Simulation summary

MgZnO2 (C2/m), (010) surface, 6.1 Å film by SevenNet-0 (machine-learned potential) → surface energy 1.71 J/m^2
ZrSSe (P6₃mc), P_{S} defect, site fraction 1/8 by r2SCAN+D3(BJ) → a 3.678 Å, unit-cell edge length c 12.44 Å, average distance from the impurity site to the 3 nearest atoms 2.493 Å, relative change in mean atomic volume 0.983 %
FeCoPd₂ (Pmmm), (110)-oriented surface, 4.4 Å slab by PW91 → net magnetic moment μ 1.48 Bohr magnetons per atom
K5SrCaP3 (I-4m2) by PBEsol → hole conductivity effective mass (directional harmonic mean) 0.655 m_0
Ti₅Nb (P6/mmm), Hf_{Ti} defect (14-fold site), site fraction 1/30 by PET-OMat-S (machine-learned potential) → substitutional energy 0.10 eV
MgZnCd₈Se₁₀ (Pm) by PET-OMAD-S (machine-learned potential) → polycrystalline shear modulus in the Voigt-Reuss-Hill approximation 15.14 GPa, E_Hill 41.36 GPa, highest zone-center phonon frequency of the computed cell 283.8 cm⁻¹, enthalpy of mixing ΔH_mix from the Cm end members MgCd₄Se₅ and ZnCd₄Se₅ -0.407 meV atom⁻¹, νH 0.366, longitudinal sound velocity vl (polycrystalline) 3.643 km s⁻¹
Cd₄SeS₂Te (Pm) by PBE → effective mass of electrons 0.07 m_0
chalcopyrite CuAlSe2 (I-42d), (110) surface, 7.9 Å film by PBEsol → ionization potential 5.38 eV